Simulation summary

Calculations on the reaction cyclo[C(CH3)(O)CHCHCHCH]* → (MeCp)* + O* on Ir(211) with RPBE//rev-vdW-DF2 (remark: not checked against measurements) yield a reaction energy (each species adsorbed separately) of -0.89 eV.

Calculations on the gas-phase dissociation BBr3(SMe2) → BBr3 + Me2S with r2SCAN-D4//ωB97X-D3(BJ) (remark: not checked against measurements) yield a bond dissociation energy at 0 K of 0.82 eV.

With DD-PBE0, we obtain for hydrogen interstitial (H_i) in a-In-Ga-Zn-O with In:Ga:Zn = 1:1:2 (162-atom sample no. 8, Fermi level at the conduction band minimum, against ½H2) (remark: a learned potential made the glass; not checked against measurements; includes a lasting rearrangement of the glass) a formation energy at the most stable site (charge -1, as a hydroxyl beside two trapped electrons) of -0.58 eV.

Calculations on Ni migration by the interstitial mechanism in Mo2C (space group Pbcn) (axes a < c < b) with RPBE on r2SCAN geometries (remark: not checked against measurements) yield a migration barrier (within the (010) plane) of 1.49 eV, a migration barrier (in all three dimensions) of 1.53 eV and a solution energy at the highest saddle (against bulk Ni) of 4.66 eV.

With CCSD(T)-corrected RPA+rSE//r2SCAN+rVV10, we obtain for SiMe3(OMe) adsorbed on Si(100)-(2×1), with one Cl on each dimer atom (coverage 0.85 per nm², intact) (remark: not checked against measurements) an adsorption energy (negative if bound) of -0.36 eV.

With LDA, we obtain for HfO$_{2}$ in the tetragonal P42/nmc structure with Al replacing 18.8% of the cations, charge-balanced by vacancies on 4.69% of the O sites (stress-free, one quasi-random Hf26Al6O61 cell) (remark: not checked against measurements; the tetragonal cell is distorted, and is tetragonal only on average) a mean optical permittivity of 4.76.

Calculations on MoO$_{2}$(CH$_{3}$)Cl* dissociation into MoO$_{2}$Cl* and CH$_{3}$* on Mo(321) with optB88-vdW//rev-vdW-DF2 (remark: the same calculation in rev-vdW-DF2 missed its lab check; the barrier may be too low, as DFT didn't follow the whole path) yield an activation barrier from the adsorbed reactant of 0.26 eV.

Calculations on the reaction [C2H5O]* + MoF6 → F* + [C2H5O]MoF5 at a full inhibitor layer of ethanol (bound by EtOH → C2H5O* + ½ H2; 6.7 per nm²) on bare TiN(100) slab (1.78 nm² cell) with optB88-vdW//r2SCAN+rVV10 (remark: not checked against measurements; other bonds change too) yield a reaction energy (from the separated reactants to the adsorbed products) of -1.09 eV and a reaction energy (from the separated reactants to the separated products) of -0.10 eV.

Calculations on the reaction PhSH → SPh* + H* (by S-H scission; PhSH = benzenethiol) on pristine Ru(0001) (1.01 nm² cell, gas at 10 Pa) with transition-state theory on optB88-vdW//r2SCAN+rVV10 (remark: r2SCAN+rVV10 missed its lab check on sticking probabilities; the saddle may be that of another motion) yield a log10 of the net rate per site in s⁻¹, ignoring competing reactions (150 °C) of 4.4, a log10 of the net rate per site in s⁻¹, ignoring competing reactions (250 °C) of 4.3, a log10 of the net rate per site in s⁻¹, ignoring competing reactions (350 °C) of 4.3 and a log10 of the net rate per site in s⁻¹, ignoring competing reactions (450 °C) of 4.3.

With r2SCAN with semicore states, we obtain for an O atom (bonded to 1 In and 3 Zn at 1.99 to 2.20 Å) (the higher in coupling of 2 such) in non-crystalline In-Zn oxide of metal composition In:Zn = 1:2 (defect-free, quenched sample 1) (remark: such values missed their lab check; a learned potential made the glass; the sign means little, as η is near 1) a quadrupole coupling C_Q of ¹⁷O of 2.53 MHz.

Calculations on the fcc Cu(111) / fluorite AuAl2(110) junction (listed from the bottom up, matched at 14:3 surface cells, strained by up to 1.5%, each crystal's close-packed rows turned from the last one's by 4°) with r2SCAN (remark: an idealized interface) yield an interlayer spacing (between the lower Cu and the upper AuAl2) of 2.16 Å, a shortest Cu-Al distance (between the lower Cu and the upper AuAl2) of 2.48 Å and a shortest Cu-Au distance (between the lower Cu and the upper AuAl2) of 2.61 Å.

Calculations on N on O's site in amorphous In2O3 (at an O site originally bonded to In at 2.04 Å, In at 2.05 Å, In at 2.10 Å) with DD-PBE0 (remark: a learned potential made the glass; not checked against measurements, and a related check on crystals missed; a single hole may be bound too weakly; one site in one model; may include the glass's own relaxation) yield a transition level below conduction band (+1/0) of 0.06 eV, a transition level below conduction band (0/-1) of 0.65 eV, a transition level above valence band (+1/0) of 2.69 eV and a transition level above valence band (0/-1) of 2.10 eV.

Calculations on F on C's site in 4H-SiC (space group P63mc) (4H polytype, charge 0, spin 1/2, on the quasi-cubic site of C, about Cs symmetry, nucleus: C with 4 Si at 1.87 to 1.89 Å, 4.4 Å from the atom with the most spin, mean of 2 alike) with HSE06 yield a principal ¹³C hyperfine value (smallest in size) of 29.4 MHz, a principal ¹³C hyperfine value (middle in size) of 29.4 MHz, a principal ¹³C hyperfine value (largest in size) of 34.9 MHz and a core-polarization part of the isotropic ¹³C hyperfine coupling of -1.24 MHz.

With HSE06 on r2SCAN geometries, we obtain for an O atom (bonded to 1 In, 1 Ga and 1 Zn; 3.24 Å from the defect) at an O vacancy holding two H (charge +2; as one H on metal and a hydroxyl; the missing O was bonded to 2 Ga and 1 Zn; nearest metals Ga at 1.8 Å, Zn at 1.9 Å, Ga at 2.0 Å, Ga at 3.2 Å and Ga at 3.4 Å) in a-In–Ga–Zn–O with cation ratio In:Ga:Zn = 1:1:4 (remark: such values missed their lab check; a learned potential made the glass) a quadrupole coupling C_Q of ¹⁷O of 5.55 MHz.

With HSE06, we obtain for an O vacancy next to 2 substitutional N on 2 neighboring O sites, near the interface of amorphous Al$_{2}$O$_{3}$ on amorphous InGaZnO$_{4}$ (0.7 Å into the amorphous InGaZnO4 from interface 2) (remark: one site in one model; this method missed its lab check) an isotropic N-14 hyperfine coupling of the atom with the most spin (charge state +3) of 22.9 MHz.

With transition-state theory with Eckart tunneling on ωB97M-V//ωB97X-D3(BJ), we obtain for the gas-phase ligand exchange IrCp(CO)2 + AlH3 → IrH(CO)2 + AlH2Cp (remark: not checked against measurements; in ωB97M-V at 300 °C it's limited by the products' separation, so only an upper bound; one step's saddle wasn't found in DFT) a log10 of the reaction probability per collision (100 °C, high-pressure limit) of -14.4, a log10 of the reaction probability per collision (200 °C, high-pressure limit) of -10.8, a log10 of the reaction probability per collision (300 °C, high-pressure limit) of -8.8 and a log10 of the reaction probability per collision (400 °C, high-pressure limit) of -7.8.

With PBEsol, we obtain for wurtzite-structure AlN containing 4.17 at.% calcium and 4.17 at.% titanium relative to total cations (stress-free, one quasi-random Al44Ca2Ti2N48 cell) a static permittivity perpendicular to c (at fixed strain) of 8.85 and a static permittivity along c (at fixed strain) of 10.78.

With HSE06-D3(BJ)//r2SCAN+rVV10, we obtain for the etch step *SnF + HF(g) → *SnF-F + H (on 1 O) (HF splitting its H-F bond) on fluorinated rutile SnO2(110), with 4.7 terminal F and 4.7 bridging F per nm² (1.29 nm² cell) (remark: not checked against measurements; sensitive to the slab's thickness) an activation barrier (from the adsorbed state) of 1.80 eV, a transition-state energy (relative to the separated reactants) of 1.42 eV and a reverse barrier of 0.13 eV.

With r2SCAN, we obtain for the P-H pair ($\mathrm{P_{Ge}}$–$\mathrm{H_{i}}$) in zinc-blende Si$_{0.5}$Ge$_{0.5}$ (an ordered alloy, charge 0, C3v symmetry, local vibrational mode: the 2nd highest of 4, a bend or wag of H across its bond to Si, 2-fold degenerate) an isotope shift of the harmonic wavenumber (D in place of the defect's H) of -234.4 cm-1 and a harmonic H/D wavenumber ratio (D in place of the defect's H) of 1.401.

Calculations on (2,4-dimethylpentadienyl)(ethylcyclopentadienyl)ruthenium adsorbed on a full inhibitor layer of trimethoxy(propyl)silane (bound by Si(nPr)(OMe)3 + H* → SiC5H13O2* + CH4O; 2.8 per nm²), less one molecule per cell, on amorphous SiO2 with 4.1 OH per nm² (1.45 nm² cell) with transition-state theory on optB88-vdW//r2SCAN+rVV10 (remark: not checked against measurements; one patch of a glass that a learned potential made; the slab has a lower form; with estimated vibrations) yield a Arrhenius activation energy of molecular desorption (250 °C) of 1.13 eV, a log10 of the rate constant of molecular desorption in s⁻¹ (150 °C) of 5.5, a log10 of the rate constant of molecular desorption in s⁻¹ (250 °C) of 8.0 and a log10 of the rate constant of molecular desorption in s⁻¹ (350 °C) of 9.8.

With rev-vdW-DF2, we obtain for the F-transfer step from adsorbed SiF$_{4}$ to the W(110) surface, SiF$_{4}$* → SiF$_{3}$* + F* (remark: this method missed its lab check; DFT didn't follow the whole path) an activation barrier from the adsorbed reactant of 0.21 eV and an energy of the transition state relative to the gas-phase reactant of -0.01 eV.

With transition-state theory on r2SCAN+rVV10, we obtain for the reaction C6H11O* + H* → C6H12O at a full inhibitor layer of 3-hexyne (bound by hexyne + H* → C6H11*; 2.5 per nm²) on amorphous HfO$_{2}$ film surface with an areal OH density of 6.7/nm² (1.19 nm² cell) (remark: this method missed its lab check on layers' densities and losses; one patch of a glass that a learned potential made) a log10 of the rate constant of desorption of the gaseous product in s⁻¹ (250 °C) of 6.6.

Calculations on Li$_{2}$PdAl (space group F$\bar{4}$3m, No. 216) (r2SCAN structure) with r2SCAN + spin-orbit coupling yield a product ρλ of resistivity and mean free path (constant mean free path) of 8.29 ×10⁻¹⁶ Ω m².

With r2SCAN, we obtain for an O atom (bonded to 2 In and 2 Ga; 3.23 Å from the defect) at an O vacancy (charge 0; the missing O was bonded to 1 In and 3 Ga; nearest metals In at 1.8 Å, Ga at 1.9 Å, Ga at 2.3 Å, Ga at 2.3 Å and Ga at 3.2 Å) in non-crystalline In-Ga oxide of metal composition In:Ga = 1:2 (remark: such values missed their lab check; a learned potential made the glass) a quadrupole coupling C_Q of ¹⁷O of -2.47 MHz and a field-gradient asymmetry η of 0.72.

Calculations on the etch step (*Ge)(*GeH)2GeH + HF(g) + HF(g) → (*Ge)(*GeH)2GeF + HF(g) + H2(g) (HF replacing H, with a second HF as the proton's relay) on H-terminated Ge(110) (one H per surface Ge atom) (1.36 nm² cell) with HSE06-D3(BJ)//r2SCAN+rVV10 with a CCSD(T) cluster correction (remark: r2SCAN+rVV10 missed its lab check on barriers) yield an activation barrier (from the adsorbed state) of 1.77 eV, a transition-state energy (relative to the separated reactants) of 1.39 eV and a reverse barrier (from the adsorbed products) of 2.06 eV.

With transition-state theory on ωB97M-V//r2SCAN+rVV10, we obtain for the reaction Si(OH)(OtBu)3 → C12H27O4Si* + H* (by O-H scission, opening one of the surface's Si-N bonds; Si(OH)(OtBu)3 = tris(tert-butoxy)(hydroxy)silane) on a-Si$_{3}$N$_{4}$ slab terminated by NH$_{2}$ (4.3 nm⁻²) and NH (4.3 nm⁻²) (1.16 nm² cell, gas at 10 Pa) (remark: r2SCAN+rVV10 missed its lab check on sticking probabilities; a lower path may exist; crowded by its periodic images; its edge-sharing tetrahedra may be unusually reactive; one patch of a glass that a learned potential made; the product can fall back, so it assumes a further step that takes 1 s; the slab has a lower form) a log10 of the net rate per site in s⁻¹, ignoring competing reactions (150 °C) of 1.9, a log10 of the net rate per site in s⁻¹, ignoring competing reactions (250 °C) of 1.6, a log10 of the net rate per site in s⁻¹, ignoring competing reactions (350 °C) of -1.2 and a log10 of the net rate per site in s⁻¹, ignoring competing reactions (450 °C) of -3.2.

Calculations on a regular Ga-O bond near the interface of Al2O3 on Ga-terminated GaAs(001) (0.6 Å into the amorphous Al2O3 from interface 1, the upper cation-terminated (001) face of GaAs against Al2O3, total charge 0, reaction: Ga-O + H2 → Ga-H + H-O) with r2SCAN + transition-state theory with a kT/h prefactor (remark: one path at one site in one model; not checked against measurements) yield a log10 of the zero-point-corrected forward rate per second (at 125 °C) of 1.3, a log10 of the zero-point-corrected forward rate per second (at 400 °C) of 6.3, a log10 of the zero-point-corrected reverse rate per second (at 125 °C) of 8.9 and a log10 of the zero-point-corrected reverse rate per second (at 400 °C) of 10.8.

With r2SCAN, we obtain for an O atom (bonded to 3 In; 2.85 Å from the defect) at an O vacancy (charge +2; the missing O was bonded to 2 In, 1 Ga and 1 Zn; nearest metals Zn at 2.1 Å, In at 2.5 Å, In at 2.5 Å, Ga at 2.7 Å and In at 3.5 Å) in a-In–Ga–Zn–O with cation ratio In:Ga:Zn = 3:1:1 (remark: such values missed their lab check; a learned potential made the glass; includes a lasting rearrangement of the glass) a quadrupole coupling C_Q of ¹⁷O of 6.09 MHz and a field-gradient asymmetry η of 0.31.

With LAK on r2SCAN geometries, we obtain for a Ga atom (bonded to 5 O at 1.90 to 1.95 Å) in non-crystalline In-Ga oxide of metal composition In:Ga = 1:5 (defect-free, quenched sample 1) (remark: such values missed their lab check; a learned potential made the glass) a quadrupole coupling C_Q of ⁷¹Ga of 13.7 MHz.

With LAK on r2SCAN geometries, we obtain for a Ga atom (bonded to 5 O; 3.45 Å from the defect) at an O vacancy (charge +2; the missing O was bonded to 1 In and 2 Ga; nearest metals In at 2.2 Å, Ga at 2.7 Å, Ga at 2.8 Å, In at 3.3 Å and Ga at 3.5 Å) in a-In–Ga–Zn–O with cation ratio In:Ga:Zn = 1:4:1 (remark: such values missed their lab check; a learned potential made the glass) a quadrupole coupling C_Q of ⁷¹Ga of 15.9 MHz.

With ωB97X-D3(BJ), we obtain for gaseous GeCl3(OCH2CF3) (name: trichloro(2,2,2-trifluoroethoxy)germane) a largest Cl-Ge-O angle of 111 degrees.

With PBE0-D3(BJ) on r2SCAN+rVV10 geometries, we obtain for the reaction Ta-O + HF → Ta-F + H-O of one molecule with one Ta-O bond in Ta$_{2}$O$_{5}$ with an amorphous structure (at one 2.01 Å bond picked for a low transition state, with the attacked Ta bonded to 5 O, and the leaving O to 3 Ta at angles of 100° and 141° to the bond) (remark: not checked against measurements; a learned potential made the glass; the search is unsure in glasses with a metal) an energy of the molecule beside the bond before it reacts (relative to the free gas and the empty glass) of -0.49 eV.